Task: estimate the r2SCAN+rVV10 result for melt-quenched amorphous 48SnO2–37ZnO–15GeO2 (mol%) (remark: a learned potential made the glass; this method failed its lab check; its conductivities tend to be low).
Answer: Allen-Feldman thermal conductivity (600 K) 0.908 W/(m K)

Q: What does r2SCAN+rVV10 give for melt-quenched amorphous Hf0.93La0.07O1.087N0.585 (remark: a learned potential made the glass)?
A: The harmonic heat capacity (500 K) is 0.296 J/(g K) and the harmonic heat capacity (600 K) is 0.306 J/(g K).

Q: What does r2SCAN+rVV10 give for amorphous Si73Ca27 oxide (remark: a learned potential made the glass)?
A: The electronic dielectric constant is 2.46 and the static dielectric constant is 6.34.

Task: estimate the r2SCAN+rVV10 result for melt-quenched amorphous Sb27Ga17Te50Se6 (remark: a learned potential made the glass; this method failed its lab check; its conductivities tend to be low).
Answer: Allen-Feldman thermal conductivity at 300 K 0.149 W/(m K) and thermal diffusivity at 300 K 0.124 mm²/s